Computed values

crystal & space group & functional & remark & E$_{mix}$ (ref. Cs$_2$Mg$_2$Br$_3$I$_3$ and Cs$_2$Mg$_2$Cl$_3$I$_3$, both Pm) [meV/atom] \\
\hline
ordered CsMgBrCl$_{0.5}$I$_{1.5}$ & Pm, no. 6 & r2SCAN & doubtful: it includes the strain energy of another functional's geometry & 2.158 \\